Computed values

crystal & symmetry & system & functional & remark & result \\
\hline
TaRuCoGa & F-43m & - & r2SCAN meta-GGA & - & density of states N(E) averaged over approximately E_F ± 0.4 eV 0.363 states/eV per atom; degree of spin polarisation around E_F 92.39 %; maximum local spin moment 1.141 Bohr magnetons \\
Ir3Pt & I4/mmm & - & HSE06 hybrid DFT & - & density of states N(E) averaged over approximately E_F ± 0.4 eV 0.794 states/eV per atom \\
Pd7InGe2 & Fmmm & - & r2SCAN meta-GGA & - & density of states N(E) averaged over approximately E_F ± 0.4 eV 0.292 states/eV per atom \\
LaPd3In2 & P6_3/mmc & - & MS-B86bl & - & density of states N(E) averaged over approximately E_F ± 0.4 eV 0.531 states/eV per atom \\
Ag2GaSnSe4 & I-4 & - & r2SCAN meta-GGA & - & density of states N(E) averaged over approximately E_F ± 0.4 eV 0.309 states/eV per atom \\
TaNb2Mo3 & P2/m & - & MS-B86bl & - & density of states N(E) averaged over approximately E_F ± 0.4 eV 0.715 states/eV per atom \\
V2Nb2C3Si & P3m1 & - & r²SCAN+rVV10 & - & density of states N(E) averaged over approximately E_F ± 0.4 eV 0.526 states/eV per atom \\
HfPd3Al2 & P-3m1 & - & N12 & - & density of states N(E) averaged over approximately E_F ± 0.4 eV 0.469 states/eV per atom \\
Ti2ZnN MAX phase & - & Zn-site Bi, 1 in 8 & rev-vdW-DF2 & - & density of states N(E) averaged over approximately E_F ± 0.4 eV 0.501 states/eV per atom \\
LiSrZnF6 & P312 & - & SOGGA11 & - & density of states N(E) averaged over approximately E_F ± 0.4 eV 0.661 states/eV per atom \\
AuClF & C2/c & - & optB88-vdW & - & density of states N(E) averaged over approximately E_F ± 0.4 eV 0.451 states/eV per atom; energy of mixing ΔE_mix (reference states: AuF2 and AuCl2, both in space group Cmce) -1.167 meV atom⁻¹ \\
Sc6ZnAl5 & Cmmm & neutral Al vacancy (site 3 of 3), 36-atom cell & HISS & - & density of states N(E) averaged over approximately E_F ± 0.4 eV 0.395 states/eV per atom \\
YbCu4Cd & F-43m & neutral H at an interstitial site, 24-atom cell & r²SCAN+SOC & doubtful: the average over energy may be far from the value at the Fermi level itself, and can even change the other way & density of states N(E) averaged over approximately E_F ± 0.4 eV 1.671 states/eV per atom \\
HfB2 & P-3m1 & Hf-site Er, 1 in 18 & DFT (PBEsol) & - & density of states N(E) averaged over approximately E_F ± 0.4 eV 0.143 states/eV per atom; degree of spin polarisation around E_F -50.24 %; total magnetic moment per cell 2.687 Bohr magnetons; maximum local spin moment 2.701 Bohr magnetons \\
TaWS2Se2 & Pm & - & rev-vdW-DF2 & - & density of states N(E) averaged over approximately E_F ± 0.4 eV 0.403 states/eV per atom \\
Pt3In & P63/mmc & neutral Pt-on-In antisite, 24-atom cell & DFT (PBEsol) & - & density of states N(E) averaged over approximately E_F ± 0.4 eV 0.902 states/eV per atom \\
TiV5Pt2 & P-4m2 & - & HSE06 hybrid DFT & - & density of states N(E) averaged over approximately E_F ± 0.4 eV 0.686 states/eV per atom; shear modulus (VRH average) 124.7 GPa; Young's modulus (Voigt–Reuss–Hill average) 318.1 GPa; highest Γ-point phonon frequency of the simulation cell 374.6 cm⁻¹; energy of mixing ΔE_mix (reference states: Ti3Pt and V3Pt, both in space group Pm-3n) -14.62 meV atom⁻¹; Voigt-Reuss-Hill Poisson ratio ν_VRH 0.275 \\
L12 TaRh3 & - & Ta-site Sb, 1 in 8 & DFT (PBEsol) & - & density of states N(E) averaged over approximately E_F ± 0.4 eV 0.624 states/eV per atom \\
ScMoB2 & Amm2 & neutral B vacancy (8-fold site), 28-atom cell & DFT (PBEsol) & - & density of states N(E) averaged over approximately E_F ± 0.4 eV 0.480 states/eV per atom \\
V6IrGa & Pm-3 & neutral Ga vacancy, 32-atom cell & HSEsol & - & density of states N(E) averaged over approximately E_F ± 0.4 eV 0.680 states/eV per atom \\
RhPd2Cu5 & I4/mmm & - & DFT (PBEsol) & - & density of states N(E) averaged over approximately E_F ± 0.4 eV 0.941 states/eV per atom \\
Hf4NiSi & P4/mcc & Cu substituting for Ni, 1 in 4 & r2SCAN meta-GGA & - & density of states N(E) averaged over approximately E_F ± 0.4 eV 0.898 states/eV per atom \\
PdNi7GeSi7 & Pm & neutral Si vacancy (site 3 of 7), 32-atom cell & vdW-DF2 & - & density of states N(E) averaged over approximately E_F ± 0.4 eV 0.313 states/eV per atom \\
Ba2MgAg3Zn4 & P-4m2 & neutral Ag vacancy (4-fold site), 30-atom cell & DFT (PBEsol) & - & density of states N(E) averaged over approximately E_F ± 0.4 eV 0.573 states/eV per atom \\